We ran r²SCAN ΔSCF on the Zn self-interstitial in GaInO4Zn (space group P2/m) (Ga and Zn ordered in rows, charge +2, on the In site with 6 O at 2.17 to 2.23 Å, atom: In with 4 O at 2.05 to 2.12 Å, 3 Zn at 2.47 to 2.95 Å and 1 Ga at 2.95 Å, part of the defect) (remark: such values missed their lab check, which had only other elements; metastable, as the same atoms form a lower defect) and found that its In 3d core-level shift with respect to the site-averaged pristine bulk value is 1.23 eV, its initial-state contribution to the In 3d core-level shift relative to the average over In sites in the perfect crystal is 1.48 eV and its final-state term of the In 3d CLS (referenced to the mean of all In sites in the defect-free bulk) is -0.25 eV.